First-principles data

At the SCAN level, CsRbPb2Br6 (space group P4/mmm) shows a hole eff. mass (directional harmonic avg.) of 0.176 m_e.

At the rev-vdW-DF2 level, the MgCdSSe(1 0 0) surface (space group Pmn21) (10.4 Å film) (remark: doubtful: it includes the strain energy of another functional's geometry) shows a surface energy σ of 0.51 J/m^2.

According to HSE06+D3(BJ), a neutral S-on-Ge antisite in Sn2GeS3Se3 (space group P3m1) (36-atom cell) has a theoretical largest energy gap near the Fermi level of 0.958 eV and a theoretical HOMO-LUMO energy gap ΔE_HL of 0.958 eV.

At the PBEsol+DMFT level, aluminum at the cobalt position (AlCo) in L12 CoPt3 (1 in 8) shows a highest long-lived on-site d-electron moment in the paramagnetic (PM) phase of 1.675 μB and a maximum short-time (τ = 0) d-shell moment of 1.928 μB.

According to rMS-RPBEl, silver at the magnesium position (AgMg) in Rb2MgMnF6 (space group P4/mmm) (1 in 4) (remark: not the ground state) has a net magnetic moment of the simulation cell (spin only) of 19 μB and a maximum site-projected spin moment of 4.432 μB.

According to LDA, the (100) surface of SrCrMn2F8 (space group Cmmm) (10.5 Å film) (remark: not the ground state) has a theoretical electronic band gap of 0.00 eV.

At the PBEsol level, sulfur at the bromine position (SBr) in CsGeBiBr6 (space group P312) (1 in 18) shows an energy of substitution of 1.65 eV.

According to PET-OMat-S (machine-learned potential), a neutral In-on-Cu antisite in Cu3In7 (space group Im-3m) (40-atom cell, Cu-rich) has a defect formation enthalpy ΔH_f of 0.59 eV.

According to MACE-MPA-0 (machine-learned potential), the (001) surface of UTcC2 (space group Pnma) (16.4 Å film) has a surface energy σ of 2.21 J/m^2.

According to HSE12, the In2STe2(1 0 0) surface (space group Imm2) (6.5 Å film) has an electron affinity χ of 3.78 eV.

According to optB88-vdW, the Hf2NbGa(1 1 0) surface (space group P4/mmm) (12.1 Å film) has a vacuum work function of 4.50 eV.

According to HSE06, the SrAgCrTe3(0 1 0) surface (space group P21/m) (6.3 Å film) has a net magnetization of 0.50 Bohr magnetons per atom.

According to HSE06+D3, 1T-tin diselenide (space group P-3m1) has a theoretical largest energy gap near the Fermi level of 1.449 eV and a theoretical HOMO-LUMO energy gap ΔE_HL of 1.449 eV. Measurements on it find a band gap of 1.0 eV (CdI2 type (C6), indirect).

According to HSE06, In2Al9GeAs2Sb10 (space group Cm) (far pair) has a theoretical largest energy gap near the Fermi level of 0.548 eV and a theoretical HOMO-LUMO energy gap ΔE_HL of 0.000 eV.

At the r²SCAN+rVV10 level, a neutral Cu vacancy (next to 4 Ag, 4 Co and 4 Cu) in CoAgCu3 (space group I4mm) (25-atom cell) shows a net magnetic moment of the simulation cell (spin only) of 9.4 μB and a maximum site-projected spin moment of 1.953 μB.

At the LDA level, the LiMgPdSn-type TiFeCoSn(1 1 0) surface (4.2 Å film) (remark: doubtful: it includes the strain energy of another functional's geometry) shows a surface energy σ of 2.08 J/m^2.